Simulation summary

According to r²SCAN, Rh2IrV3 (C2/m, monoclinic) has a density of states within about 0.2 eV of the Fermi level of 1.033 states/eV per atom.
According to GGA-PBEsol, CdLiNaO2 (C2/m, monoclinic) (remark: doubtful) has a mean electronic relative permittivity of 4.260 and a long-wavelength refractive index (mean over directions) of 2.064.